{"compound": "α-cristobalite SiO2(101) with 4.9 Cl per nm²", "system": "reaction Cl* + BuSH → SBu* + HCl (BuSH = butanethiol), 1.63 nm² cell, gas at 10 Pa", "method": "transition-state theory on rev-vdW-DF2//r2SCAN+rVV10", "remark": "this method missed its lab check on sticking probabilities", "log10(net TOF / s⁻¹) at 150 °C, without competing reactions": -14.0, "log10(net TOF / s⁻¹) at 250 °C, without competing reactions": -11.5, "log10(net TOF / s⁻¹) at 350 °C, without competing reactions": -9.9, "log10(net TOF / s⁻¹) at 450 °C, without competing reactions": -8.6}
{"compound": "β-Si3N4(0001) with 6.0 OH/nm² and 6.0 NH/nm²", "system": "reaction O-[C4H12NSi]* + MoO2Cl2 → O-MoOCl2(O[C4H12NSi])* at a full inhibitor layer of bis(dimethylamino)dimethylsilane (bound by SiMe2(NMe2)2 + H* → SiC4H12N* + C2H7N; 2.0 per nm²), less one molecule per cell,, in-plane cell area 1.50 nm², pressure of the gas 10 Pa", "method": "transition-state theory on optB88-vdW//r2SCAN+rVV10", "remark": "not checked against measurements; the product can fall back, so it assumes a further step that takes 1 s; the slab has a lower form; with estimated vibrations", "log10(net TOF / s⁻¹) at 250 °C, without competing reactions": -13.2, "log10(net TOF / s⁻¹) at 400 °C, without competing reactions": -10.3, "log10(net TOF / s⁻¹) at 550 °C, without competing reactions": -9.8}